Simulation summary

Crystal  Symmetry  System  Theory  Remark  Result
Zn4S3Se  P-4m2  at 4 GPa  DFT (PBEsol)  -  theoretical bandgap energy 2.0 eV
MgZnAl4O8  R3m  -  DFT (PBEsol)  doubtful  harmonic average of the effective mass of holes over crystal directions 1.303 mₑ
SiSe2F5  C2/m, monoclinic  -  r²SCAN+SOC  -  DOS within ~0.2 eV of E_F 0.111 states/eV per atom
Li2RhO2F  P-3m1, trigonal  -  SOGGA11  -  bulk modulus B 116 GPa